First-principles data

According to PBEsol, GaLiNiBa [No. 160] has a Debye temperature (elastic) of 195.6 K.